* Mg3Ag4Al4 (Immm): DFT-r2SCAN shear modulus 24.2 GPa, Young's modulus 65.5 GPa, Poisson ratio 0.35, density 4.88 g/cm³, hydrostatic bulk modulus 74.8 GPa, universal anisotropy index 0.89
* Ti6Mn5Ga (Immm): DFT-r2SCAN mean Bader basin volume (Ti) 11.1 Å³, mean Bader basin volume (Mn) 17.7 Å³, mean Bader basin volume (Ga) 19.7 Å³